Calculated properties

MgGaPd₂ [Fm3̄m, cubic] was studied in BEEF-vdW, where its near-Fermi-level density of states (DOS, window half-width ≈ 0.2 eV) equals 0.404 states/eV per atom and its average Fermi velocity equals 8.606 10⁵ m/s.

Within TPSS, ZnSe (zinc selenide) [Fm3̄m, cubic] (+2% (001) biaxial strain) is found to have a near-Fermi-level density of states (DOS, window half-width ≈ 0.2 eV) of 0.325 states/eV per atom, an average Fermi velocity of 4.323 10⁵ m/s, an energy difference ΔE with respect to the unstrained lattice of 1.931 meV per atom and an average in-plane normal stress (+ tensile, − compressive) of 2.570 GPa.